Computed values

| crystal | symmetry | case | theory | computed band gap [eV] |
|---|---|---|---|---|
| AsGa3PSb | P3m1 | -1% uniaxial deformation along [0001] | DFT (PBEsol) | 0.00 |
| CdI2-type silicon disulfide | P-3m1 | - | HSE06+D3(BJ) | 2.22 |
| C2H6Hg | P2_1/c | - | AM05 | 4.06 |
| Na2Se2Sr | P-3m1 | (11-20) biaxial strain, ε∥ = +2%, ε⊥ = 0 | GLLB-SC | 4.78 |
| Ag2Al6CoRu | P3m1 | - | r²SCAN+rVV10+SOC | 0.00 |
| Co2FeIn2Ir2Mn | P-4m2 | ordered P-4m2 structure with 67% unlike-atom pairs | PBEsol+DMFT | 0.00 |
| Cd4CuO5 | I4/m | - | DFT (PBEsol) | 0.00 |
| CoCuP2Sr2 | P-6m2 | - | DFT-LDA | 0.00 |
| AuCs3Ge4 | Pmmn | (001) biaxial strain, ε∥ = +2.4%, ε⊥ = 0 | DFT (PBEsol) | 0.89 |
| BaCrO8V2 | P-3m1 | - | PBEsol+DMFT | 0.00 |
| rhombohedral perovskite AlBiO3 | - | +2.4% uniaxial deformation along [11-20] | HSE06 hybrid DFT | 4.02 |
| BeCd3S4 | I-42m | +2% strain along [110], no Poisson relaxation | PBEsol0 | 3.14 |